compound, symmetry, case, method, result
ordered In₀.₅Ga₀.₅P₀.₅Sb₀.₅, I2₁2₁2₁, "neutral Ga-on-Sb antisite defect, 32-atom cell", DFT-PBEsol, calculated E_gap (HOMO-LUMO) 0.000 eV
xieite (iron chromite), -, "neutral Cr-on-Fe antisite defect, 42-atom cell", hybrid DFT (HSE06), calculated E_gap (HOMO-LUMO) 2.654 eV; total magnetization of the cell 0.000 μB; max. atomic spin moment ms 3.560 μB